Simulation summary

* a-Ga0.6Ba0.4O1.3/GaN gate stack: r²SCAN with hybrid band edges (remark: a learned potential made the glass) valence band discontinuity (barrier for holes) 0.577 eV
* Fm-3m Pb(110) on F-43m TiPtGe(110): r²SCAN+rVV10 with HSE06 band edges (remark: this method failed a lab check: a barrier's change between two metals on one substrate) electron Schottky barrier 0.88 eV, hole Schottky barrier 0.62 eV
* cubic AlP(110)/tetragonal AlGaAs2(100) [zincblende (110)]: r²SCAN+rVV10 with dielectric-dependent hybrid r²SCAN band edges (remark: not checked against measurements) VBM of the film relative to the substrate -1.02 eV, CBM of the film relative to the substrate -0.33 eV
* Sr-ended orthorhombic perovskite-structured SrHfO3(010) covered by Pt(111): r²SCAN+rVV10 with HSE06 band edges electron Schottky barrier 3.34 eV
* MgAl2S4 on MoTe2: HSE06 with r²SCAN's spin-orbit shift computed band gap Eg of the bottom layer 1.367 eV, computed band gap Eg of the top layer 3.018 eV
* Cd0.375Mg0.625Se0.0625Te0.9375/Hg0.3125Cd0.625Mg0.0625Se0.0625Te0.9375 heterostructure, coherently strained to (001)-oriented CdTe: HSE06 with spin–orbit coupling CBM of the second layer relative to the first layer -0.944 eV, VBM of the first layer relative to the second layer -0.477 eV, computed band gap Eg of the first layer 2.158 eV, computed band gap Eg of the second layer 0.737 eV
* vertical GaS/SnSe2 heterostructure of monolayers: HSE06 with r²SCAN's spin-orbit shift computed band gap Eg of the bottom layer 1.452 eV, computed band gap Eg of the top layer 3.297 eV
* crystalline IrOs on amorphous Al2O3 with 4.5 O/nm² between them: DFT-r2SCAN (remark: a learned potential made the glass) work function Φ of the detached electrode 6.066 eV, unrelaxed work of adhesion 1.666 J/m²
* tetragonal CdZnTe2(100) [zincblende (110)]/cubic ScPdSb(110) stack: r²SCAN+rVV10 work of separation 1.51 J/m², minimum atom–atom distance between film and substrate 2.61 angstrom, interfacial dipole -0.03 eV
* Si(110) with a LaSn3 overlayer: r²SCAN with HSE06 band edges (remark: this method failed its lab check) electron Schottky barrier 0.57 eV, hole Schottky barrier 0.55 eV
* tetragonal Pd4S(100)/trigonal Si3N4(10-10) stack: r²SCAN+rVV10 minimum atom–atom distance between film and substrate 2.00 angstrom, interfacial dipole -0.16 eV
* hexagonal WN(0001)/cubic Co(111) stack: r²SCAN+rVV10 work of separation 5.86 J/m², minimum atom–atom distance between film and substrate 2.42 angstrom, contact potential difference 0.07 eV
* TiC(100)–1L-MoSe2 interface: r²SCAN+rVV10 rigid work of separation 0.446 J/m², interface distance d 3.212 angstrom, WF of the contact 4.632 eV, vacuum-level shift ΔE_vac upon sheet adsorption -0.063 eV
* CdSe(10-10) with a CoSi2 overlayer: r²SCAN with HSE06 band edges (remark: this method failed a lab check: a barrier's change between two contacts on one III–V crystal; this method failed a lab check: a barrier's change between two nitrides or other such compounds on Si or Ge) electron Schottky barrier 0.00 eV, hole Schottky barrier 1.42 eV
* cubic ErAs(100)/orthorhombic MgB4(101) stack: r²SCAN+rVV10 minimum atom–atom distance between film and substrate 2.10 angstrom, interfacial dipole 1.06 eV
* Pm-3m ZrRu(100) on Fm-3m Tl2PtCl6(100): r²SCAN+rVV10 (remark: this method failed a lab check: work of separation) work of separation 0.90 J/m²
* In0.625Al0.375Sb/AlSb on AlSb(001): HSE06 with spin–orbit coupling CBM of the second layer relative to the first layer 0.278 eV, VBM of the first layer relative to the second layer 0.440 eV, computed band gap Eg of the first layer 0.825 eV, computed band gap Eg of the second layer 1.543 eV
* YPt3 on Ge(110): r²SCAN with HSE06 band edges (remark: this method failed its lab check) electron Schottky barrier 0.56 eV, hole Schottky barrier 0.10 eV
* Mn in place of Al or In at the interface of In0.5Al0.5As on InP(001), 1.43×10¹⁴ per cm²: DFT-HSE06 impurity segregation energy (interface minus bulk InP) -0.03 eV, impurity segregation energy (interface minus bulk In0.5Al0.5As) 0.04 eV, partition energy E_part (in In0.5Al0.5As − in InP) -0.07 eV
* monoclinic BeP2(11-1)/rhombohedral AgScO2(11-20): r²SCAN+rVV10 with HSE06 band edges VBM of the film relative to the substrate 1.88 eV, CBM of the film relative to the substrate -0.10 eV
* Ia-3 Sc2O3(100) on Aea2 Si2CN4(100): r²SCAN+rVV10 with HSE06 band edges VBM of the film relative to the substrate -0.91 eV, CBM of the film relative to the substrate -1.00 eV
* α-MoB-structured MoB(112) covered by W(110): r²SCAN+rVV10 work of separation 5.43 J/m², adhesion work (no more than twice the surface energy of the metal) 5.43 J/m², contact angle 67 deg, interface spacing 1.76 angstrom
* orthorhombic Pt3Ge2(001)/orthorhombic FeP2(010) stack: r²SCAN+rVV10 (remark: this method failed a lab check: work of separation) work of separation 1.83 J/m²
* orthorhombic AlInN2(100) [wurtzite (11-20)]/cubic GaAs(110) stack: r²SCAN+rVV10 work of separation 1.33 J/m², minimum atom–atom distance between film and substrate 1.93 angstrom, interfacial dipole -0.73 eV